{"formula": "HfO2/SiO2 on s-Si0.75Ge0.25(001) (pseudomorphic to Si)", "case": "added S atom (bonded to 1 Si at 2.04 Å; 0.4 Å into the amorphous SiO2 from the Si0.75Ge0.25/SiO2 interface at the channel's upper face) at a Si dangling bond (backed by one Ge, one O and one Si) with added S (charge -1; 0.2 Å into the Si0.75Ge0.25 from the Si0.75Ge0.25/SiO2 interface at the channel's upper face) in a stack", "xc": "HSE06", "remark": "one small model of the interface; the alloy is an ordered stand-in", "q_S (IAO, ground state) [e]": -0.67}